The H-H pair (H_i–H_i) in ordered Hf0.5Zr0.5O2 [Pc] (polar orthorhombic phase, Hf and Zr in alternate (001) planes, charge 0, atom: O with 2 Hf at 2.14 to 2.32 Å and 2 Zr at 2.18 to 2.20 Å, 2.3 Å from the defect) was studied in DFT-r2SCAN, where its net Bader charge on O in the ground state equals -1.34 e and its defect-induced change in the Bader charge on oxygen equals 0.00 e.
Within DFT-r2SCAN, Zr-site Mg in monoclinic ZrO2 [P21/c] (charge state -2) is found to have a net atomic charge from Bader analysis for one O atom 2.0 Å from the center of the defect of -1.32 e, an avg. Bader charge (2 O sites, 2.1 Å from defect center) of -1.32 e, an avg. Bader charge (2 O sites, 2.2 Å from defect center) of -1.38 e, a net atomic charge from Bader analysis for one O atom 2.3 Å from the center of the defect of -1.36 e, a net atomic charge from Bader analysis for one O atom 2.5 Å from the center of the defect of -1.35 e and a net atomic charge from Bader analysis for one Zr atom 3.2 Å from the center of the defect of 2.65 e.
Within DFT-r2SCAN, the Na-Si pair (Na_Zn–Si_Zn) in ZnO (charge +1, atom: O with 1 Si at 1.63 Å, 2 Zn at 2.07 to 2.09 Å and 1 Na at 2.26 Å, 1.6 Å from the defect) is found to have a net Bader charge on O in the ground state of -1.51 e and a defect-induced change in the Bader charge on oxygen of -0.24 e.
Within r2SCAN on r2SCAN+rVV10 geometries, a surface O atom (bonded to Zn and Ga, and to Si of the adsorbate; 0.5 Å below the adsorbate-free surface's top heavy atom) beside intact adsorbed SiH(NMe2)3 on bare non-crystalline InGaZnO4 (coverage 0.86 × 10¹⁴ cm⁻²) (remark: one small patch, and a learned potential made the glass; at best metastable, as a reacted form is lower; a bond of the surface opens) is found to have an O Bader charge (ground state) of -1.48 e and an O Bader charge (core-hole state, incl. hole charge) of -0.90 e.
Within DFT-r2SCAN, In on Hf's site next to interstitial H in monoclinic HfO2 [P21/c] (charge 0) is found to have a net atomic charge from Bader analysis for one O atom 4.7 Å from the center of the defect of -1.35 e, a net atomic charge from Bader analysis for one O atom 4.8 Å from the center of the defect of -1.35 e and a net atomic charge from Bader analysis for one O atom 5.1 Å from the center of the defect of -1.34 e.
Within r2SCAN on r2SCAN+rVV10 geometries, an O atom (bonded to C, and to Mo of the surface) of intact adsorbed CoCp(CO)2 on Mo(110) with half a monolayer of O adsorbed at three-fold hollows in a (2×1) pattern (coverage 0.89 × 10¹⁴ cm⁻²) is found to have an O Bader charge (ground state) of -1.16 e, an O Bader charge (core-hole state, incl. hole charge) of -0.78 e and a core-hole-induced increase in the adsorbate's Bader electron count (overestimates CT) of 0.85.
Ga on Al's site next to a vacancy of Al in alpha-Al2O3 [R-3c] (charge -3) was studied in DFT-r2SCAN, where its net atomic charge from Bader analysis for one O atom 2.6 Å from the center of the defect equals -1.61 e, its net atomic charge from Bader analysis for one O atom 2.7 Å from the center of the defect equals -1.68 e, its net atomic charge from Bader analysis for one O atom 3.0 Å from the center of the defect equals -1.52 e, its net atomic charge from Bader analysis for one O atom 3.2 Å from the center of the defect equals -1.65 e, its net atomic charge from Bader analysis for one O atom 3.5 Å from the center of the defect equals -1.65 e and its net atomic charge from Bader analysis for one Al atom 3.8 Å from the center of the defect equals 2.53 e.
Within r2SCAN on r2SCAN+rVV10 geometries, an O atom (in O3; bonded to 2 O) of reacted O3 (turned into CH3O3 (with CH3 from the slab, on Si)) on α-cristobalite SiO2(101) with 4.9 Si-CH3 per nm² (coverage 0.61 per nm²) (remark: other products may be lower) is found to have an O Bader charge (ground state) of -0.07 e.
O trapped at a vacancy of Ti in TiAl3 [I4/mmm] (3 Al and 1 Ti around the oxygen atom) was studied in DFT-r2SCAN, where its QTAIM atomic charge q(O) equals -1.78 e and its O Bader volume equals 13.6 Å^3.
Within DFT-r2SCAN, the O-Sn pair (O_N–Sn_Ga) in GaN (charge 0, atom: O with 3 Ga at 1.89 to 1.91 Å, part of the defect) is found to have a net Bader charge on O in the ground state of -1.33 e.
Within r2SCAN on r2SCAN+rVV10 geometries, an O atom (in O2; bonded to O, and to Ir of the surface) of reacted O3 (split into O2 (on Ir) and O (on Ir)) on pristine Ir(111) (coverage 0.98 × 10¹⁴ cm⁻²) (remark: other products may be lower) is found to have an O Bader charge (ground state) of -0.37 e, an O Bader charge (core-hole state, incl. hole charge) of -0.30 e and a core-hole-induced increase in the adsorbate's Bader electron count (overestimates CT) of 0.85.
Within r2SCAN on r2SCAN+rVV10 geometries, an O atom (bonded to Ru; accepting 2 H bonds from N) of intact adsorbed RuO4 on amorphous Si3N4 with NH2 and NH surface densities of 4.3 and 4.3 nm⁻², respectively (coverage 0.86 × 10¹⁴ cm⁻²) (remark: one small patch, and a learned potential made the glass; the surface is metastable, as it has a lower form; a bond of the surface opens) is found to have an O Bader charge (ground state) of -0.69 e and a spin magnetic moment localised on the oxygen site in the ground state (GS) of 0.15 Bohr magnetons.
An O atom (in C4CoO4; bonded to C; O-C 1.18 Å) of reacted Co2(CO)8 (split into 2 × C4CoO4 (on Co and Si)) on bare CoSi2(111), ending in a Si-Co-Si trilayer (coverage 0.91 per nm²) was studied in r2SCAN on r2SCAN+rVV10 geometries (remark: other products may be lower), where its O Bader charge (ground state) equals -1.17 e, its O Bader charge (core-hole state, incl. hole charge) equals -0.76 e and its core-hole-induced increase in the adsorbate's Bader electron count (overestimates CT) equals 0.91.
Within r2SCAN on r2SCAN+rVV10 geometries, an O atom (in OS; bonded to S, and to Cu of the surface) of reacted SOCl2 (split into OS (on Cu) and 2 × Cl (on Cu)) on pristine Cu(111) (coverage 1.14 × 10¹⁴ cm⁻²) (remark: other products may be lower) is found to have an O Bader charge (ground state) of -1.08 e, an O Bader charge (core-hole state, incl. hole charge) of -0.74 e and a core-hole-induced increase in the adsorbate's Bader electron count (overestimates CT) of 0.82.
A surface O atom (bonded to H and 3 Mg, and to Al of the adsorbate; 0.2 Å above the adsorbate-free surface's top heavy atom; one of 3 alike) beside intact adsorbed AlCl3 on hydroxylated MgO(111), with 13.1 bridging OH per nm² (coverage 1.09 per nm²) was studied in r2SCAN on r2SCAN+rVV10 geometries, where its O Bader charge (ground state) equals -1.53 e and its O Bader charge (core-hole state, incl. hole charge) equals -0.94 e.
Within DFT-r2SCAN, an O atom (bonded to 4 Hf at 2.06 to 2.33 Å; 3.9 Å into the monoclinic HfO2(001) from the electrode's outer plane) in a stack of monoclinic-phase HfO2(001) capacitor with Ti3AlC(001) electrodes (remark: one small model of the interface; the stack's own moments are left out) is found to have an O Bader charge (ground state) of -1.39 e and a number of screening electrons drawn onto the core-hole atom in states within roughly 1 eV of the Fermi energy of 0.00.
A surface O atom (bonded to H and Si; 1.0 Å below the surface's top heavy atom; one of 3 alike) of amorphous Si2N2O with 1.7 NH2, 3.4 OH and 3.4 NH per nm² was studied in r2SCAN on r2SCAN+rVV10 geometries (remark: one small patch, and a learned potential made the glass; the surface is metastable, as it has a lower form), where its O Bader charge (ground state) equals -1.46 e, its O Bader charge (core-hole state, incl. hole charge) equals -1.02 e and its range of initial-state O 1s core-level shifts among like atoms (max − min) equals 0.25 eV.
Sn-site Bi in tetragonal rutile SnO2 (charge +1, atom: O with 2 Sn at 2.09 Å and 1 Bi at 2.10 Å, 2.1 Å from the defect) was studied in DFT-r2SCAN, where its net Bader charge on O in the ground state equals -1.20 e and its defect-induced change in the Bader charge on oxygen equals 0.09 e.
Within r2SCAN on r2SCAN+rVV10 geometries, an O atom (bonded to Os; one of 4 alike) of gaseous osmium tetroxide (OsO4) (one molecule in free space) is found to have an O Bader charge (ground state) of -0.63 e and an O Bader charge (core-hole state, incl. hole charge) of -0.38 e.
The Sn-O pair (Sn_In–O_i) in bixbyite In2O3 (net charge +1, at the In lattice position having 6 O atoms 2.13 to 2.23 Å away) was studied in DFT-r2SCAN, where its net atomic charge from Bader analysis for one O atom 1.0 Å from the center of the defect equals -0.71 e, its net atomic charge from Bader analysis for one O atom 2.1 Å from the center of the defect equals -0.72 e, its avg. Bader charge (3 O sites, 2.2 Å from defect center) equals -1.29 e, its net atomic charge from Bader analysis for one O atom 2.4 Å from the center of the defect equals -1.29 e, its net atomic charge from Bader analysis for one O atom 3.0 Å from the center of the defect equals -1.28 e and its net atomic charge from Bader analysis for one In atom 3.1 Å from the center of the defect equals 1.94 e.
The F-vacancy pair (F_O–V_La) in hexagonal La2O3 [P-3m1] (net charge -2, at the O lattice position having 4 La atoms 2.37 to 2.45 Å away) was studied in DFT-r2SCAN, where its net atomic charge from Bader analysis for one O atom 2.9 Å from the center of the defect equals -1.42 e, its net atomic charge from Bader analysis for one O atom 3.0 Å from the center of the defect equals -1.42 e, its avg. Bader charge (3 La sites, 3.1 Å from defect center) equals 2.11 e, its avg. Bader charge (2 O sites, 3.1 Å from defect center) equals -1.33 e, its net atomic charge from Bader analysis for one O atom 3.2 Å from the center of the defect equals -1.37 e and its net atomic charge from Bader analysis for one La atom 3.5 Å from the center of the defect equals 2.10 e.
Within DFT-r2SCAN, the H-H pair (H_i–H_i) in romarchite (SnO) (charge 0, atom: O with 4 Sn at 2.19 to 2.25 Å, 2.3 Å from the defect) is found to have a net Bader charge on O in the ground state of -1.31 e and a defect-induced change in the Bader charge on oxygen of 0.01 e.
Within r2SCAN on r2SCAN+rVV10 geometries, an O atom (in MoO2; bonded to Mo; one of 2 alike) of the adsorbed product of the step O-H* + O-MoO2Cl* → (O)2MoO2* + HCl (earlier: MoO2Cl2 binds at O-H and loses Cl as HCl) on Si(100)-(2×1) with every dimer capped by one OH and one H, the OH groups aligned on one side of the row (coverage 0.85 × 10¹⁴ cm⁻²) (remark: the product may have lower forms; less sure, as electrons probably drifted into a level that the hole pulls down) is found to have an O Bader charge (core-hole state, incl. hole charge) of -0.51 e and a core-hole-induced increase in the adsorbate's Bader electron count (overestimates CT) of 0.53.
Within r2SCAN on r2SCAN+rVV10 geometries, an O atom (bonded to 3 W of the surface) of the adsorbed product of the step MoO2Cl2 → MoOCl2* + O* on bare W(110) (coverage 0.88 per nm²) (remark: the product may have lower forms) is found to have an O Bader charge (ground state) of -1.15 e, an O Bader charge (core-hole state, incl. hole charge) of -0.78 e and a core-hole-induced increase in the adsorbate's Bader electron count (overestimates CT) of 0.67.